{"formula": "bare Rh(111)", "case": "surface Rh atom (bonded to 9 Rh, and to O of the adsorbate; level with the adsorbate-free surface's top heavy atom) beside intact adsorbed dicobalt hexacarbonyl tert-butylacetylene, coverage 1.01 per nm²", "xc": "PBEsol ΔSCF on r²SCAN+rVV10 geometries", "remark": "its lab check passed, but had no case like this; at best metastable, as a reacted form is lower", "Fermi-referenced Rh 3d5/2 XPS binding energy calibrated to a single measured peak [eV]": 306.86, "Rh 3d5/2 CLS relative to the substrate component [eV]": -0.36}